DFT results

CHOH adsorbed on Mo(110) precovered with 8.9 Cl per nm², 1.12 nm² cell | r2SCAN+rVV10//rev-vdW-DF2 (remark: the same calculation in rev-vdW-DF2 missed its lab check on clean surfaces) | formation energy relative to CH4(g), H2O(g) and H2(g) 2.22 eV
NH2 adsorbed on the Ru (10-15) facet | rev-vdW-DF2 (remark: this method missed its lab check) | formation energy (reference species: NH3(g), H2(g)) -1.28 eV
an O vacancy holding one H in amorphous InGaZnO4 (cooled at 270 K/ps), mean over 4 sites with 2 In + 2 Zn around the site, Fermi level at the conduction band minimum, against ½O2 and ½H2 | HSE06 (remark: a learned potential made the glass; not checked against measurements) | E_form, charge state +1 3.07 eV
HCOO(ads) on CO-precovered Rh(111) with a CO areal density of 9.9 × 10^14 cm⁻², slab cell with a surface area of 1.01 nm² | optB88-vdW//rev-vdW-DF2 (remark: the same calculation in rev-vdW-DF2 missed its lab check on clean surfaces) | formation energy relative to H2O(g), CH4(g) and H2(g) 1.51 eV | change in adsorption energy relative to the clean surface (positive = weaker binding) 0.53 eV